Calculations on ordered InAs0.4Sb0.6(110) surface (C2/m) (film 7.8 angstroms in thickness) with DFT-LDA (remark: doubtful: it includes the strain energy of another functional's geometry) yield a surface energy of 0.48 J/m².
With r2SCAN meta-GGA, we obtain for the (010) surface of LaPd2Sn2 (C2/m) (3.4 Å film) a surface energy of 1.30 J/m².
Calculations on AlTa2(101) surface (I4/mcm) (film 13.9 angstroms in thickness) with DFT (PBEsol) yield a surface energy of 2.58 J/m².
With BLYP, we obtain for Si4W3(100) surface (I4/mmm) (film 7.9 angstroms in thickness) (remark: doubtful: it includes the strain energy of another functional's geometry) a surface energy of 2.11 J/m².
With DFT (PBEsol), we obtain for CaGa2Ru(001) surface (Pnma) (film 8.8 angstroms in thickness) a surface energy of 1.35 J/m².
With DFT (PBEsol), we obtain for Ba4PSn(101) surface (P4/mmm) (film 4.6 angstroms in thickness) a surface energy of 0.38 J/m².
With PET-MAD-S 1.6 (machine-learned potential), we obtain for the (110) surface of ScPt2In (P4/mmm) (21.9 Å film) a surface energy of 1.01 J/m².
With DFT (PBEsol), we obtain for AgAlCu(001) surface (P21/m) (film 8.2 angstroms in thickness) a surface energy of 1.45 J/m².
With r2SCAN meta-GGA, we obtain for ordered Mn2Ga0.5Al0.5(100) surface (Cmmm) (film 7.8 angstroms in thickness) (remark: doubtful: the reference from which the result counts may be unsound) a surface energy of 0.32 J/m².
Calculations on Co3FeNi3(10-10) surface (P63/m) (film 11.3 angstroms in thickness) with HSE06 hybrid DFT (remark: doubtful: it includes the strain energy of another functional's geometry) yield a surface energy of 1.79 J/m².
Calculations on the (010) surface of MgSc5Se6 (C2/m) (17.2 Å film) with HSE06 hybrid DFT (remark: doubtful: it includes the strain energy of another functional's geometry) yield a surface energy of 0.82 J/m².
With r²SCAN+SOC, we obtain for ordered NbW0.5Mo1.5(010) surface (Cmmm) (film 6.7 angstroms in thickness) a surface energy of 3.11 J/m².
With optB88-vdW, we obtain for Ag3GaSr(100) surface (I4mm) (film 4.7 angstroms in thickness) (remark: doubtful: it includes the strain energy of another functional's geometry) a surface energy of 0.78 J/m².
Calculations on Al6Cu3Mn(11-20) surface (P3m1) (film 8.2 angstroms in thickness) with DFT (PBEsol) yield a surface energy of 1.47 J/m².
With DFT (PBEsol), we obtain for the (10-11) surface of Y2Hf2Ir3 (R-3m) (7.8 Å film) a surface energy of 1.96 J/m².
Calculations on BaMg3(110) surface (Fm-3m) (film 22.0 angstroms in thickness) with DFT-LDA (remark: doubtful: it includes the strain energy of another functional's geometry) yield a surface energy of 0.62 J/m².
With MACE-MPA-0 (machine-learned potential), we obtain for the (100) surface of FePt2Ga (I4/mmm) (7.8 Å film) a surface energy of 1.51 J/m².
Calculations on In3Mg3NiRh2(10-10) surface (P-62m) (film 6.5 angstroms in thickness) with r²SCAN+rVV10 yield a surface energy of 1.52 J/m².
With PET-OMat-S (machine-learned potential), we obtain for the (11-20) surface of EuCdPb (P63mc) (7.5 Å film) a surface energy of 0.56 J/m².
Calculations on PdPt2(110) surface (I4/mmm) (film 3.9 angstroms in thickness) with r2SCAN meta-GGA yield a surface energy of 2.02 J/m².
Calculations on fluorite-type PtSn2(110) surface (Fm-3m) (film 11.4 angstroms in thickness) with MACE-MPA-0 (machine-learned potential) yield a surface energy of 0.61 J/m².
With r²SCAN+SOC, we obtain for the (010) surface of Ti4W (P21/m) (9.1 Å film) (remark: doubtful: it includes the strain energy of another functional's geometry) a surface energy of 2.13 J/m².
With SevenNet-0 (machine-learned potential), we obtain for CuOSeY(100) surface (P4/nmm) (film 3.8 angstroms in thickness) a surface energy of 0.57 J/m².
With r²SCAN+D3(BJ), we obtain for Mo2V(010) surface (Cmcm) (film 13.0 angstroms in thickness) a surface energy of 3.64 J/m².